First-principles data

crystal & symmetry & case & theory & remark & result \\
\hline
W$_{2}$MoS$_{3}$Se$_{3}$ & - & 2D slab, +3% biaxial strain in its plane & DFT (PBEsol) & doubtful & VBM depth below vacuum 5.31 eV \\
LuScGa$_{2}$O$_{6}$ & #164 & - & SevenNet-l3i5 (machine-learned potential) & - & cell volume per atom 11.7 Å³/atom \\
ordered Cd$_{0.25}$Zn$_{0.75}$S & #156 & +0.75% biaxial strain in the (10-10) plane & DFT (PBE) & without LO-TO splitting & top zone-centre optical mode 321 cm-1 \\
CoNiAl$_{2}$ & #123 & +2% biaxial strain in the (001) plane & DFT (PBEsol) & - & net spin moment 0.12 Bohr magnetons per atom \\
SnWO$_{5}$ & #31 & - & HSE06@PBE & - & calculated E$_{gap}$ 2.66 eV \\
LiCuCl$_{2}$ & #166 & at 9 GPa & revPBE+D3 & - & calculated direct gap E$_{g}$,dir 3.108 eV \\
Gd3Al3B2Si & P63/mmc & - & PBE+U & - & maximum site-projected spin moment 6.940 μ_B \\
MoCuAl$_{10}$ & #148 & - & PET-OMat-S (machine-learned potential) & - & frequency of the lowest Γ-point optical mode (negative values denote imaginary frequencies) 54.43 cm-1 \\
CuPt-ordered In2PAs & R3m & -0.5% uniaxial strain along [0001] & GFN1-xTB (tight binding) & - & strain energy per atom 0.155 meV/atom; longitudinal stress in uniaxial tension (+) or compression (−) -0.349 GPa \\
Sb$_{2}$AsPO$_{8}$ & - & 2D slab & r2SCAN meta-GGA & - & calculated E$_{gap}$ 4.18 eV \\
InYAl$_{2}$N$_{4}$ & #156 & - & r2SCAN meta-GGA & - & calculated direct gap E$_{g}$,dir 1.820 eV \\
LaScO$_{3}$ & #156 & - & DFT (PBEsol) & without LO-TO splitting & top zone-centre optical mode 576 cm-1 \\